Simulation summary

1. H2 at Ni-terminated Ni2Si(100) (δ phase, b < a < c axis convention) precovered by 2.9 PF3 per nm², lateral cell area: 1.05 nm²: rev-vdW-DF2 d_min(H–Ni), adsorbate H to surface Ni 1.63 Å, d(H–H) in the adsorbate 0.84 Å